compound	symmetry	case	functional	remark	electron affinity (EA) [eV]
GaSbSe2Te	#160	two-dimensional structure, 1 layer	PBE+D3(BJ)	doubtful	4.31
LiBO2	P21/c	(010) surface, 8.7 Å film	GGA-PBEsol	-	1.15
ordered In0.4Ga0.6As(010) surface	#8	8.2 Å film	r²SCAN	-	3.83
Cd2HgS2Se(11-20) surface	#156	6.3 Å film	GGA-PBEsol	-	4.30